Simulation summary

LDA predicts that Pb₅S₄Se(110) in #139 (t_film = 11.8 Å) has a theoretical minimum direct band gap of 0.862 eV.

SCAN gives the (10-10) surface of Mg6S3Te2Se in P31m (19.2 Å film) a theoretical minimum direct band gap of 2.907 eV.